Relaxed structures from a DFT study of Rh(CH2CHCH2)3 adsorbed on Rh(211) precovered with 2.2 CH2CHCH2 per nm²

They can include metastable forms and reference structures, such as a clean host or a free molecule. Learned potentials proposed many of the starting structures, and made any amorphous part.

A slab (C12H20Rh120), relaxed in rev-vdW-DF2 with the first 60 atoms held:
152
Lattice="13.4753 0 0 -2.6951 13.2031 0 0 0 27.5" pbc="T T F"
Rh 6.738 0 6
Rh -0.27 1.32 6
Rh 6.199 2.641 6
Rh -0.808 3.961 6
Rh 5.66 5.281 6
Rh -1.347 6.601 6
Rh 5.121 7.922 6
Rh -1.887 9.242 6
Rh 4.582 10.562 6
Rh -2.426 11.883 6
Rh 2.156 0.44 6.778
Rh 8.624 1.76 6.778
Rh 1.617 3.081 6.778
Rh 8.085 4.401 6.778
Rh 1.078 5.721 6.778
Rh 7.546 7.042 6.778
Rh 0.539 8.362 6.778
Rh 7.007 9.682 6.778
Rh 0 11.002 6.778
Rh 6.468 12.323 6.778
Rh 11.05 0.88 7.556
Rh 4.043 2.2 7.556
Rh 10.511 3.521 7.556
Rh 3.504 4.841 7.556
Rh 9.972 6.161 7.556
Rh 2.965 7.482 7.556
Rh 9.433 8.802 7.556
Rh 2.426 10.122 7.556
Rh 8.894 11.443 7.556
Rh 1.887 12.763 7.556
Rh 0 0 8.334
Rh 6.468 1.32 8.334
Rh -0.539 2.641 8.334
Rh 5.929 3.961 8.334
Rh -1.078 5.281 8.334
Rh 5.39 6.601 8.334
Rh -1.617 7.922 8.334
Rh 4.851 9.242 8.334
Rh -2.156 10.562 8.334
Rh 4.312 11.883 8.334
Rh 8.894 0.44 9.112
Rh 1.887 1.76 9.112
Rh 8.355 3.081 9.112
Rh 1.347 4.401 9.112
Rh 7.816 5.721 9.112
Rh 0.808 7.042 9.112
Rh 7.277 8.362 9.112
Rh 0.27 9.682 9.112
Rh 6.738 11.002 9.112
Rh -0.269 12.323 9.112
Rh 4.312 0.88 9.89
Rh 10.78 2.2 9.89
Rh 3.773 3.521 9.89
Rh 10.241 4.841 9.89
Rh 3.234 6.161 9.89
Rh 9.702 7.482 9.89
Rh 2.695 8.802 9.89
Rh 9.163 10.122 9.89
Rh 2.156 11.443 9.89
Rh 8.624 12.763 9.89
Rh 12.646 3.954 10.65
Rh 4.561 10.556 10.65
Rh 13.185 1.312 10.654
Rh 6.179 2.637 10.656
Rh 5.639 5.278 10.652
Rh 12.104 6.596 10.653
Rh 5.1 7.914 10.654
Rh 11.569 9.239 10.656
Rh 11.029 11.88 10.652
Rh 4.019 13.197 10.653
Rh 2.132 0.431 11.404
Rh 8.597 1.75 11.401
Rh 1.593 3.072 11.397
Rh 8.064 4.394 11.404
Rh 1.047 5.713 11.402
Rh 7.522 7.032 11.404
Rh 0.512 8.352 11.401
Rh 6.983 9.673 11.397
Rh -0.021 10.996 11.404
Rh 6.438 12.314 11.402
Rh 11.043 0.886 12.205
Rh 4.051 2.205 12.193
Rh 10.519 3.518 12.187
Rh 3.508 4.833 12.207
Rh 9.983 6.169 12.213
Rh 2.958 7.488 12.205
Rh 9.442 8.806 12.193
Rh 2.434 10.12 12.187
Rh 8.898 11.435 12.207
Rh 1.897 12.771 12.214
Rh 0.005 0.001 13.034
Rh 6.471 1.322 13.034
Rh -0.532 2.641 13.018
Rh 5.937 3.967 13.023
Rh 12.39 5.276 13.028
Rh 5.395 6.602 13.034
Rh -1.614 7.923 13.034
Rh 4.859 9.242 13.018
Rh -2.148 10.568 13.023
Rh 4.305 11.877 13.028
Rh 8.866 0.423 13.696
Rh 1.859 1.755 13.692
Rh 8.341 3.067 13.698
Rh 1.326 4.393 13.698
Rh 7.809 5.711 13.712
Rh 0.781 7.025 13.696
Rh 7.249 8.356 13.692
Rh 0.256 9.669 13.698
Rh 6.716 10.995 13.698
Rh -0.276 12.313 13.712
Rh 3.167 6.139 14.408
Rh 8.557 12.741 14.408
Rh 4.239 0.873 14.459
Rh 10.762 2.172 14.479
Rh 3.732 3.536 14.476
Rh 10.182 4.79 14.463
Rh 9.629 7.475 14.459
Rh 2.677 8.774 14.479
Rh 9.122 10.138 14.476
Rh 2.097 11.392 14.463
H 12.619 3.119 16.183
H 4.535 9.717 16.184
C 11.532 3.159 16.322
H 5.657 3.981 16.276
C 3.448 9.758 16.322
H 11.047 10.585 16.275
C 4.892 1.297 16.401
H 5.981 1.434 16.363
C 4.578 3.823 16.39
C 10.938 4.481 16.393
C 10.282 7.9 16.4
H 11.372 8.038 16.363
C 9.968 10.426 16.39
C 2.855 11.081 16.392
C 4.091 2.49 16.537
C 9.481 9.093 16.537
H 3.567 11.901 16.549
C 10.853 1.943 16.604
H 11.649 5.302 16.551
C 2.767 8.543 16.604
H 11.445 1.068 16.889
H 3.085 2.361 16.947
H 4.046 4.624 16.913
H 3.357 7.667 16.889
H 8.475 8.964 16.948
H 9.437 11.227 16.913
H 4.568 0.434 16.994
H 9.839 1.97 17.014
H 10.028 4.56 17.009
H 9.959 7.038 16.994
H 1.752 8.572 17.014
H 1.946 11.161 17.009

A slab (C12H20Rh120), relaxed in rev-vdW-DF2 with the first 60 atoms held:
152
Lattice="13.4753 0 0 -2.6951 13.2031 0 0 0 27.5" pbc="T T F"
Rh 6.738 0 6
Rh -0.27 1.32 6
Rh 6.199 2.641 6
Rh -0.808 3.961 6
Rh 5.66 5.281 6
Rh -1.347 6.601 6
Rh 5.121 7.922 6
Rh -1.887 9.242 6
Rh 4.582 10.562 6
Rh -2.426 11.883 6
Rh 2.156 0.44 6.778
Rh 8.624 1.76 6.778
Rh 1.617 3.081 6.778
Rh 8.085 4.401 6.778
Rh 1.078 5.721 6.778
Rh 7.546 7.042 6.778
Rh 0.539 8.362 6.778
Rh 7.007 9.682 6.778
Rh 0 11.002 6.778
Rh 6.468 12.323 6.778
Rh 11.05 0.88 7.556
Rh 4.043 2.2 7.556
Rh 10.511 3.521 7.556
Rh 3.504 4.841 7.556
Rh 9.972 6.161 7.556
Rh 2.965 7.482 7.556
Rh 9.433 8.802 7.556
Rh 2.426 10.122 7.556
Rh 8.894 11.443 7.556
Rh 1.887 12.763 7.556
Rh 0 0 8.334
Rh 6.468 1.32 8.334
Rh -0.539 2.641 8.334
Rh 5.929 3.961 8.334
Rh -1.078 5.281 8.334
Rh 5.39 6.601 8.334
Rh -1.617 7.922 8.334
Rh 4.851 9.242 8.334
Rh -2.156 10.562 8.334
Rh 4.312 11.883 8.334
Rh 8.894 0.44 9.112
Rh 1.887 1.76 9.112
Rh 8.355 3.081 9.112
Rh 1.347 4.401 9.112
Rh 7.816 5.721 9.112
Rh 0.808 7.042 9.112
Rh 7.277 8.362 9.112
Rh 0.27 9.682 9.112
Rh 6.738 11.002 9.112
Rh -0.269 12.323 9.112
Rh 4.312 0.88 9.89
Rh 10.78 2.2 9.89
Rh 3.773 3.521 9.89
Rh 10.241 4.841 9.89
Rh 3.234 6.161 9.89
Rh 9.702 7.482 9.89
Rh 2.695 8.802 9.89
Rh 9.163 10.122 9.89
Rh 2.156 11.443 9.89
Rh 8.624 12.763 9.89
Rh 13.187 1.312 10.653
Rh 6.177 2.635 10.654
Rh 12.647 3.954 10.653
Rh 5.641 5.277 10.655
Rh 12.104 6.595 10.652
Rh 5.098 7.919 10.653
Rh 11.567 9.238 10.654
Rh 4.56 10.554 10.652
Rh 11.028 11.881 10.654
Rh 4.021 13.197 10.651
Rh 2.135 0.434 11.403
Rh 8.596 1.749 11.401
Rh 1.596 3.071 11.404
Rh 8.062 4.394 11.405
Rh 1.048 5.711 11.399
Rh 7.521 7.032 11.405
Rh 0.509 8.354 11.402
Rh 6.979 9.673 11.397
Rh -0.026 10.993 11.4
Rh 6.443 12.316 11.401
Rh 11.051 0.888 12.205
Rh 4.056 2.209 12.214
Rh 10.516 3.516 12.187
Rh 3.516 4.844 12.194
Rh 9.983 6.169 12.214
Rh 2.96 7.472 12.206
Rh 9.44 8.805 12.193
Rh 2.421 10.13 12.205
Rh 8.894 11.436 12.207
Rh 1.895 12.76 12.187
Rh 0.013 0.004 13.037
Rh 6.471 1.321 13.037
Rh -0.53 2.639 13.016
Rh 5.936 3.96 13.032
Rh 12.395 5.278 13.034
Rh 5.39 6.604 13.02
Rh 11.851 7.916 13.026
Rh 4.855 9.244 13.036
Rh -2.152 10.57 13.026
Rh 4.314 11.88 13.012
Rh 8.87 0.423 13.695
Rh 1.882 1.75 13.712
Rh 8.341 3.067 13.699
Rh 1.322 4.396 13.692
Rh 7.808 5.71 13.712
Rh 0.782 7.032 13.7
Rh 7.247 8.356 13.692
Rh 0.242 9.665 13.695
Rh 6.714 10.993 13.699
Rh -0.282 12.31 13.698
Rh 2.627 8.779 14.407
Rh 8.559 12.74 14.408
Rh 4.257 0.829 14.461
Rh 10.762 2.173 14.479
Rh 3.7 3.514 14.46
Rh 10.182 4.788 14.463
Rh 3.191 6.177 14.476
Rh 9.625 7.474 14.46
Rh 9.122 10.137 14.475
Rh 2.136 11.414 14.48
H 12.613 3.107 16.194
H 3.994 12.352 16.189
C 11.525 3.149 16.327
H 5.122 6.623 16.268
H 11.042 10.588 16.278
C 2.906 12.396 16.324
C 5.009 0.516 16.393
C 4.36 3.939 16.399
H 5.449 4.078 16.357
C 10.93 4.471 16.395
C 4.044 6.464 16.387
C 10.287 7.9 16.398
H 11.376 8.042 16.356
C 9.964 10.425 16.391
C 3.558 5.131 16.537
C 9.482 9.091 16.536
H 5.721 1.335 16.553
C 10.844 1.933 16.603
H 11.641 5.291 16.557
C 2.223 11.181 16.605
H 11.434 1.057 16.889
H 3.513 7.265 16.912
H 8.476 8.959 16.947
H 2.813 10.305 16.891
H 9.429 11.223 16.915
H 4.097 0.596 17.006
H 9.828 1.959 17.01
H 4.04 3.076 16.993
H 10.018 4.549 17.007
H 2.553 5.003 16.951
H 9.97 7.036 16.992
H 1.209 11.21 17.014

A slab (C12H20Rh120), relaxed in rev-vdW-DF2 with the first 60 atoms held:
152
Lattice="13.4753 0 0 -2.6951 13.2031 0 0 0 27.5" pbc="T T F"
Rh 6.738 0 6
Rh -0.27 1.32 6
Rh 6.199 2.641 6
Rh -0.808 3.961 6
Rh 5.66 5.281 6
Rh -1.347 6.601 6
Rh 5.121 7.922 6
Rh -1.887 9.242 6
Rh 4.582 10.562 6
Rh -2.426 11.883 6
Rh 2.156 0.44 6.778
Rh 8.624 1.76 6.778
Rh 1.617 3.081 6.778
Rh 8.085 4.401 6.778
Rh 1.078 5.721 6.778
Rh 7.546 7.042 6.778
Rh 0.539 8.362 6.778
Rh 7.007 9.682 6.778
Rh 0 11.002 6.778
Rh 6.468 12.323 6.778
Rh 11.05 0.88 7.556
Rh 4.043 2.2 7.556
Rh 10.511 3.521 7.556
Rh 3.504 4.841 7.556
Rh 9.972 6.161 7.556
Rh 2.965 7.482 7.556
Rh 9.433 8.802 7.556
Rh 2.426 10.122 7.556
Rh 8.894 11.443 7.556
Rh 1.887 12.763 7.556
Rh 0 0 8.334
Rh 6.468 1.32 8.334
Rh -0.539 2.641 8.334
Rh 5.929 3.961 8.334
Rh -1.078 5.281 8.334
Rh 5.39 6.601 8.334
Rh -1.617 7.922 8.334
Rh 4.851 9.242 8.334
Rh -2.156 10.562 8.334
Rh 4.312 11.883 8.334
Rh 8.894 0.44 9.112
Rh 1.887 1.76 9.112
Rh 8.355 3.081 9.112
Rh 1.347 4.401 9.112
Rh 7.816 5.721 9.112
Rh 0.808 7.042 9.112
Rh 7.277 8.362 9.112
Rh 0.27 9.682 9.112
Rh 6.738 11.002 9.112
Rh -0.269 12.323 9.112
Rh 4.312 0.88 9.89
Rh 10.78 2.2 9.89
Rh 3.773 3.521 9.89
Rh 10.241 4.841 9.89
Rh 3.234 6.161 9.89
Rh 9.702 7.482 9.89
Rh 2.695 8.802 9.89
Rh 9.163 10.122 9.89
Rh 2.156 11.443 9.89
Rh 8.624 12.763 9.89
Rh 13.187 1.315 10.652
Rh 6.181 2.634 10.651
Rh 12.646 3.955 10.653
Rh 5.637 5.275 10.654
Rh 12.107 6.597 10.656
Rh 5.099 7.917 10.653
Rh 11.566 9.239 10.651
Rh 4.558 10.56 10.652
Rh 11.028 11.876 10.653
Rh 4.023 13.196 10.654
Rh 2.134 0.431 11.399
Rh 8.607 1.754 11.403
Rh 1.594 3.073 11.405
Rh 8.059 4.39 11.406
Rh 1.052 5.712 11.405
Rh 7.517 7.032 11.399
Rh 0.511 8.353 11.398
Rh 6.978 9.675 11.402
Rh -0.028 10.996 11.401
Rh 6.442 12.314 11.399
Rh 11.06 0.878 12.187
Rh 4.056 2.198 12.188
Rh 10.527 3.528 12.215
Rh 3.512 4.847 12.213
Rh 9.976 6.163 12.193
Rh 2.971 7.486 12.193
Rh 9.431 8.795 12.206
Rh 2.424 10.114 12.205
Rh 8.89 11.45 12.205
Rh 1.885 12.772 12.205
Rh 0.013 0.004 13.021
Rh 6.484 1.323 13.018
Rh -0.532 2.64 13.034
Rh 5.928 3.957 13.031
Rh 12.397 5.277 13.029
Rh 5.388 6.599 13.032
Rh -1.618 7.926 13.023
Rh 4.845 9.244 13.017
Rh -2.157 10.562 13.03
Rh 4.321 11.889 13.039
Rh 8.884 0.427 13.699
Rh 1.878 1.748 13.698
Rh 8.351 3.071 13.712
Rh 1.34 4.391 13.713
Rh 7.785 5.716 13.693
Rh 0.777 7.036 13.691
Rh 7.251 8.353 13.699
Rh 0.245 9.675 13.699
Rh 6.712 10.986 13.695
Rh -0.293 12.307 13.696
Rh 9.094 10.1 14.408
Rh 2.093 11.421 14.407
Rh 4.3 0.855 14.48
Rh 10.724 2.15 14.462
Rh 3.715 3.472 14.462
Rh 10.165 4.834 14.46
Rh 3.153 6.156 14.459
Rh 9.658 7.497 14.476
Rh 2.651 8.818 14.478
Rh 8.612 12.736 14.479
H 13.168 0.482 16.177
H 6.16 1.827 16.172
C 12.082 0.519 16.319
C 5.074 1.857 16.318
H 11.592 7.94 16.267
H 4.58 9.272 16.273
C 11.484 1.84 16.391
C 4.468 3.174 16.394
C 10.818 5.258 16.401
H 11.908 5.391 16.364
C 3.788 6.594 16.404
H 4.879 6.722 16.375
C 10.513 7.785 16.386
C 3.501 9.123 16.39
H 12.193 2.663 16.548
C 10.021 6.455 16.537
C 2.999 7.797 16.539
C 4.408 0.634 16.604
H 5.172 4.001 16.552
C 8.712 12.504 16.603
H 9.015 6.331 16.95
H 9.986 8.59 16.908
H 2.976 9.933 16.907
H 9.308 11.631 16.885
H 2.316 12.969 16.886
H 3.397 0.652 17.024
H 10.575 1.916 17.009
H 3.558 3.244 17.011
H 10.491 4.398 16.995
H 3.453 5.736 16.997
H 1.992 7.68 16.95
H 7.699 12.528 17.017

A slab (C21H35Rh121), relaxed in rev-vdW-DF2 with the first 60 atoms held:
177
Lattice="13.4753 0 0 -2.6951 13.2031 0 0 0 25" pbc="T T F"
Rh 6.738 0 6
Rh -0.27 1.32 6
Rh 6.199 2.641 6
Rh -0.808 3.961 6
Rh 5.66 5.281 6
Rh -1.347 6.601 6
Rh 5.121 7.922 6
Rh -1.887 9.242 6
Rh 4.582 10.562 6
Rh -2.426 11.883 6
Rh 2.156 0.44 6.778
Rh 8.624 1.76 6.778
Rh 1.617 3.081 6.778
Rh 8.085 4.401 6.778
Rh 1.078 5.721 6.778
Rh 7.546 7.042 6.778
Rh 0.539 8.362 6.778
Rh 7.007 9.682 6.778
Rh 0 11.002 6.778
Rh 6.468 12.323 6.778
Rh 11.05 0.88 7.556
Rh 4.043 2.2 7.556
Rh 10.511 3.521 7.556
Rh 3.504 4.841 7.556
Rh 9.972 6.161 7.556
Rh 2.965 7.482 7.556
Rh 9.433 8.802 7.556
Rh 2.426 10.122 7.556
Rh 8.894 11.443 7.556
Rh 1.887 12.763 7.556
Rh 0 0 8.334
Rh 6.468 1.32 8.334
Rh -0.539 2.641 8.334
Rh 5.929 3.961 8.334
Rh -1.078 5.281 8.334
Rh 5.39 6.601 8.334
Rh -1.617 7.922 8.334
Rh 4.851 9.242 8.334
Rh -2.156 10.562 8.334
Rh 4.312 11.883 8.334
Rh 8.894 0.44 9.112
Rh 1.887 1.76 9.112
Rh 8.355 3.081 9.112
Rh 1.347 4.401 9.112
Rh 7.816 5.721 9.112
Rh 0.808 7.042 9.112
Rh 7.277 8.362 9.112
Rh 0.27 9.682 9.112
Rh 6.738 11.002 9.112
Rh -0.269 12.323 9.112
Rh 4.312 0.88 9.89
Rh 10.78 2.2 9.89
Rh 3.773 3.521 9.89
Rh 10.241 4.841 9.89
Rh 3.234 6.161 9.89
Rh 9.702 7.482 9.89
Rh 2.695 8.802 9.89
Rh 9.163 10.122 9.89
Rh 2.156 11.443 9.89
Rh 8.624 12.763 9.89
Rh 6.193 2.64 10.64
Rh 12.654 3.965 10.639
Rh 5.643 5.276 10.649
Rh 5.105 7.919 10.649
Rh 11.043 11.878 10.642
Rh 13.198 1.314 10.659
Rh 12.113 6.603 10.656
Rh 11.572 9.237 10.656
Rh 4.567 10.572 10.663
Rh 4.03 13.193 10.662
Rh 8.604 1.749 11.405
Rh 1.603 3.064 11.422
Rh 8.059 4.402 11.417
Rh 1.06 5.711 11.4
Rh 7.527 7.036 11.413
Rh 0.521 8.375 11.437
Rh 6.981 9.681 11.411
Rh -0.026 10.988 11.414
Rh 6.44 12.328 11.425
Rh 2.121 0.437 11.453
Rh 11.026 0.897 12.227
Rh 4.031 2.195 12.18
Rh 10.507 3.521 12.171
Rh 3.496 4.843 12.215
Rh 9.959 6.15 12.212
Rh 2.972 7.475 12.189
Rh 9.449 8.802 12.2
Rh 2.41 10.119 12.222
Rh 8.884 11.468 12.199
Rh 1.885 12.748 12.176
Rh 6.468 1.334 12.979
Rh 12.928 2.645 12.985
Rh 5.918 3.973 13.005
Rh -1.057 5.284 13.012
Rh 5.389 6.6 13.005
Rh 11.845 7.9 13.019
Rh 4.833 9.228 12.99
Rh 11.296 10.559 12.993
Rh 13.458 0.014 13.064
Rh 4.294 11.869 13.188
Rh 8.321 3.092 13.664
Rh 1.323 4.391 13.7
Rh 0.801 7.005 13.698
Rh 7.265 8.38 13.67
Rh -0.291 12.307 13.672
Rh 8.847 0.46 13.78
Rh 7.761 5.698 13.827
Rh 6.719 10.975 13.758
Rh 0.203 9.637 13.867
Rh 1.829 1.71 13.953
Rh 4.351 0.916 14.395
Rh 3.745 3.504 14.426
Rh 10.242 4.863 14.401
Rh 10.686 2.211 14.543
Rh 3.239 6.117 14.492
Rh 9.612 7.459 14.493
Rh 2.667 8.743 14.46
Rh 9.114 10.156 14.456
Rh 2.044 11.422 14.519
Rh 8.625 12.768 14.507
Rh 13.114 1.628 15.435
C 4.768 11.911 15.357
C 7.882 0.082 15.626
C 5.755 10.861 15.622
H 3.692 11.657 15.64
H 7.071 0.806 15.775
H -1.533 9.056 15.829
H 5.356 9.852 15.762
H -0.953 11.422 15.832
C 7.577 5.836 15.934
C -0.474 9.325 15.877
C -0.13 10.702 15.977
C 3.682 1.974 16.099
H 6.493 5.81 16.1
C 2.314 1.442 16.15
C 8.219 7.118 16.231
H 4.983 7.448 16.189
C 10.903 3.41 16.284
H 10.527 4.484 16.279
C 3.91 7.295 16.346
H 7.55 7.987 16.306
H 8.678 0.175 16.377
H 2.27 0.368 16.368
H 3.778 3.053 16.419
H -0.557 4.123 16.363
H 8.077 4.959 16.371
H 0.163 8.585 16.369
C 9.436 10.914 16.396
H 6.511 11.117 16.379
C 1.133 11.232 16.435
C 9.936 2.396 16.536
C 3.099 8.479 16.494
H 4.467 1.407 16.647
H 8.877 2.658 16.593
C 12.325 3.235 16.619
C 3.46 5.969 16.599
C 9.566 7.297 16.637
H 10.485 10.675 16.627
C 9.091 12.327 16.551
C 1.215 2.197 16.737
H 1.383 3.282 16.724
H 3.631 9.386 16.807
C 12.787 0.124 16.922
H 4.213 5.221 16.864
H 8.729 10.228 16.895
H 1.088 12.237 16.869
H 8.077 12.52 16.939
H 10.155 6.434 16.961
H 2.153 8.328 17.033
H 1.754 10.547 17.02
H 10.232 1.52 17.121
H 2.481 5.823 17.069
H 9.86 8.242 17.101
H -2.382 12.894 17.077
H 0.914 1.849 17.736
H 12.477 2.95 17.673
H 12.48 0.731 17.786

A slab (C21H35Rh121), relaxed in rev-vdW-DF2 with the first 60 atoms held:
177
Lattice="13.4753 0 0 -2.6951 13.2031 0 0 0 25" pbc="T T F"
Rh 6.738 0 6
Rh -0.27 1.32 6
Rh 6.199 2.641 6
Rh -0.808 3.961 6
Rh 5.66 5.281 6
Rh -1.347 6.601 6
Rh 5.121 7.922 6
Rh -1.887 9.242 6
Rh 4.582 10.562 6
Rh -2.426 11.883 6
Rh 2.156 0.44 6.778
Rh 8.624 1.76 6.778
Rh 1.617 3.081 6.778
Rh 8.085 4.401 6.778
Rh 1.078 5.721 6.778
Rh 7.546 7.042 6.778
Rh 0.539 8.362 6.778
Rh 7.007 9.682 6.778
Rh 0 11.002 6.778
Rh 6.468 12.323 6.778
Rh 11.05 0.88 7.556
Rh 4.043 2.2 7.556
Rh 10.511 3.521 7.556
Rh 3.504 4.841 7.556
Rh 9.972 6.161 7.556
Rh 2.965 7.482 7.556
Rh 9.433 8.802 7.556
Rh 2.426 10.122 7.556
Rh 8.894 11.443 7.556
Rh 1.887 12.763 7.556
Rh 0 0 8.334
Rh 6.468 1.32 8.334
Rh -0.539 2.641 8.334
Rh 5.929 3.961 8.334
Rh -1.078 5.281 8.334
Rh 5.39 6.601 8.334
Rh -1.617 7.922 8.334
Rh 4.851 9.242 8.334
Rh -2.156 10.562 8.334
Rh 4.312 11.883 8.334
Rh 8.894 0.44 9.112
Rh 1.887 1.76 9.112
Rh 8.355 3.081 9.112
Rh 1.347 4.401 9.112
Rh 7.816 5.721 9.112
Rh 0.808 7.042 9.112
Rh 7.277 8.362 9.112
Rh 0.27 9.682 9.112
Rh 6.738 11.002 9.112
Rh -0.269 12.323 9.112
Rh 4.312 0.88 9.89
Rh 10.78 2.2 9.89
Rh 3.773 3.521 9.89
Rh 10.241 4.841 9.89
Rh 3.234 6.161 9.89
Rh 9.702 7.482 9.89
Rh 2.695 8.802 9.89
Rh 9.163 10.122 9.89
Rh 2.156 11.443 9.89
Rh 8.624 12.763 9.89
Rh 6.198 2.641 10.643
Rh 12.654 3.963 10.636
Rh 4.573 10.561 10.648
Rh 11.039 11.879 10.646
Rh 4.032 13.198 10.648
Rh 13.194 1.312 10.658
Rh 5.647 5.278 10.65
Rh 12.11 6.601 10.654
Rh 5.11 7.918 10.655
Rh 11.572 9.237 10.658
Rh 2.118 0.438 11.45
Rh 8.612 1.747 11.414
Rh 1.607 3.062 11.419
Rh 8.062 4.4 11.422
Rh 1.057 5.708 11.398
Rh 7.525 7.038 11.418
Rh 0.517 8.371 11.434
Rh 6.982 9.694 11.438
Rh -0.025 10.986 11.409
Rh 6.449 12.324 11.438
Rh 11.032 0.894 12.225
Rh 4.036 2.204 12.182
Rh 10.51 3.518 12.173
Rh 3.495 4.851 12.195
Rh 9.96 6.15 12.213
Rh 2.973 7.47 12.194
Rh 9.445 8.804 12.201
Rh 2.415 10.102 12.213
Rh 8.877 11.466 12.21
Rh 1.874 12.766 12.175
Rh 6.489 1.336 12.986
Rh 12.931 2.644 12.977
Rh 5.917 3.975 13.008
Rh -1.062 5.277 13.007
Rh 5.383 6.592 13.015
Rh 11.845 7.907 13.021
Rh 4.832 9.225 13.002
Rh 11.299 10.557 12.999
Rh 4.269 11.881 12.968
Rh -0.003 0.017 13.077
Rh 8.326 3.08 13.668
Rh 1.325 4.376 13.695
Rh 0.781 7 13.685
Rh 7.265 8.382 13.675
Rh -0.29 12.302 13.67
Rh 8.857 0.42 13.811
Rh 7.767 5.7 13.831
Rh 1.861 1.708 13.947
Rh 0.224 9.634 13.869
Rh 6.651 10.982 13.893
Rh 4.406 0.869 14.391
Rh 3.763 3.479 14.439
Rh 10.243 4.859 14.4
Rh 9.129 10.158 14.45
Rh 3.171 6.076 14.502
Rh 9.624 7.461 14.494
Rh 2.693 8.732 14.457
Rh 2.093 11.427 14.466
Rh 8.655 12.78 14.513
Rh 10.694 2.208 14.55
Rh -0.324 1.694 15.44
H 4.269 11.278 15.412
C 5.297 11.631 15.614
C 5.478 13.064 15.748
H -0.878 11.418 15.847
H 7.24 0.429 15.874
C 7.622 5.852 15.942
H -1.397 9.022 15.91
C -0.347 9.33 15.91
C 6.251 10.648 15.973
C -0.037 10.716 15.976
C 2.347 1.535 16.147
C 3.708 2.087 16.079
H 6.538 5.849 16.104
H 5.907 9.624 16.121
C 8.279 7.125 16.247
H 4.53 1.33 16.321
C 10.917 3.433 16.279
H 10.518 4.5 16.272
H 7.618 7.996 16.342
C 9.648 10.95 16.333
H 2.309 0.458 16.352
H -0.556 4.186 16.362
H 8.104 4.965 16.376
C 3.422 8.377 16.399
H 4.518 8.38 16.415
H 0.335 8.627 16.397
C 1.225 11.285 16.391
H 8.955 0.154 16.454
C 2.831 7.067 16.541
H 10.723 10.766 16.465
C 9.25 12.345 16.526
C 9.972 2.405 16.55
H 8.907 2.642 16.616
C 12.341 3.289 16.619
C 3.57 5.851 16.571
C 9.633 7.291 16.639
H 7.093 10.937 16.602
C 1.248 2.281 16.741
H 3.943 2.975 16.7
H 1.4 3.368 16.719
H 4.652 5.899 16.732
H 1.771 7.016 16.812
H 1.163 12.296 16.811
C 12.914 0.17 16.904
H 10.222 6.424 16.948
H 9.038 10.225 16.902
H 3.078 4.982 17.015
H 2.985 9.18 17.003
H 1.872 10.63 16.985
H 8.249 12.492 16.963
H -2.24 12.974 17.05
H 10.298 1.548 17.148
H 9.942 8.231 17.101
H 0.954 1.938 17.744
H 12.495 3.008 17.674
H 12.59 0.749 17.783
